DFT results

bare θ-TaN(0001), Ta termination, ordered monolayer of the carboxylic acid C13H26O2 (R-COOH → RCOO* + ½ H2, R = dodecyl), grafting density 4.48 molecules/nm², 1 per simulation cell / rev-vdW-DF2 (remark: a carboxylate has bent over, and binds through its carbon too) / number of gauche bonds in the tails: 0 per cell / mean number of bonds to the surface: 9 per molecule / mean bond length from the molecule's O to the surface's Ta: 2.29 Å / mean bond length from the molecule's C to the surface's Ta: 2.49 Å
bare tetragonal SrTiO3(001), TiO2-ended, ordered monolayer of the phosphonic acid C4H11O3P (R-PO(OH)2 → RPO3H* + H*, R = butyl, H* on a surface anion), grafting density 3.3 molecules/nm², 1 per simulation cell / rev-vdW-DF2 / number of gauche bonds in the tails: 0 per cell / mean number of bonds to the surface: 2 per molecule / mean bond length from the molecule's O to the surface's Ti: 2.00 Å
bare (111)-oriented nickel surface, ordered monolayer of the thiol C11H22S (R-SH → RS* + ½ H2, R = undec-10-enyl), grafting density 5.5 molecules/nm², 2 per simulation cell / rev-vdW-DF2 / number of gauche bonds in the tails: 0 per cell / mean number of bonds to the surface: 2.5 per molecule / mean bond length from the molecule's S to the surface's Ni: 2.21 Å
bare GaN(10-10) surface, ordered monolayer of the alcohol C18H38O (R-OH → RO* + H*, R = octadecyl, H* on a surface anion), grafting density 4.06 molecules/nm², 2 per simulation cell / rev-vdW-DF2 / number of gauche bonds in the tails: 0 per cell / mean number of bonds to the surface: 1 per molecule / mean bond length from the molecule's O to the surface's Ga: 1.85 Å